{"compound": "GaCo4Mg3", "space_group": "No. 123", "system": "on the lattice of Mg3Rh4Ga", "method": "MACE-MPA-0 (machine-learned potential)", "second-order elastic constant C44 [GPa]": 56.62, "ν (Hill average)": 0.275, "isotropic aggregate V_P [km s⁻¹]": 4.172, "shear sound speed (polycrystalline) [km s⁻¹]": 2.324, "Debye temperature from elastic constants [K]": 312.9}
{"compound": "SeS", "space_group": "No. 1", "system": "+3% biaxial strain in the (001) plane, other dimensions held", "method": "rMGGAC", "remark": "doubtful", "harmonic mean of the directional hole effective masses [m_0]": 1.012}
{"compound": "GaFeY", "space_group": "No. 129", "system": "+1% biaxial strain in the (110) plane", "method": "r²SCAN", "strain along the (110) plane normal [%]": -0.429}
{"compound": "SnLiCl3", "space_group": "No. 6", "method": "GGA-PBEsol", "shear sound speed (polycrystalline) [km s⁻¹]": 1.245, "Debye temperature from elastic constants [K]": 138.1}